DFT-r2SCAN predicts that a (210)-oriented surface of Sr$_{2}$NF (Fd-3m, cubic) (outermost layer N (out of Sr$_{2}$N$_{2}$F$_{2}$), subsurface Sr, Sr$_{2}$NF$_{2}$ (out of Sr$_{2}$N$_{2}$F$_{2}$) and Sr) has a perpendicular relaxation of the outermost nitrogen atoms away from the slab's central plane of -0.21 Å. DFT-r2SCAN gives a (100)-oriented surface of VS (Cmcm, orthorhombic) (outermost layer S, subsurface V) a perpendicular relaxation of the outermost sulfur atoms away from the slab's central plane of 0.07 Å. DFT-r2SCAN gives a (010)-oriented surface of K$_{4}$MgW$_{3}$O$_{12}$ (P-1, triclinic) (outermost layer O, subsurface K) a perpendicular relaxation of the outermost oxygen atoms away from the slab's central plane of 0.02 Å. DFT-r2SCAN gives a (111)-oriented surface of TiSn$_{2}$O$_{4}$ (P4$_{2}$/mbc, tetragonal) (outermost layer O, subsurface O (out of SnO), Sn (out of SnO) and Sn) a perpendicular relaxation of the outermost oxygen atoms away from the slab's central plane of -0.24 Å.